BiSbSTe$_{2}$, neutral Sb on the Te site (next to 2 Bi and 1 Sb) in a sheet, 20-atom cell / optB88-vdW (remark: doubtful) / net spin moment of the cell 0.461 μB / largest spin moment on one atom 0.081 μB
ordered In$_{0.8}$Ga$_{0.2}$As (11$\bar{2}$0) in R3m, rhombohedral, 8.5 Å film / WC / ionization potential 4.92 eV
rock-salt SrS in Fm-3m, (001) surface, 17.9 Å film / PBE+D3(BJ) / ionization potential 4.54 eV
Y2Lu2S5O in C2 / PBE / volume 22.6 Å³/atom